DFT results

We ran r2SCAN+rVV10 on the band of the Si-O stretch of OH bonded to Hf and Si (mixed with the torsion of OH bonded to Si; 2 modes per cell) at the reacting site after the step O-HfCl3* + H2O → O-HfCl2(OH)* + HCl (earlier: HfCl4 binds at O-H and loses Cl as HCl) on hydroxylated (101) face of α-cristobalite SiO2 with 4.9 OH nm⁻² present as single silanols (supercell cross-section 1.6 nm²) (remark: such values missed their lab check in r2SCAN+rVV10; the product may have lower forms) and found that its harmonic wavenumber (intensity-weighted mean) is 821 cm-1.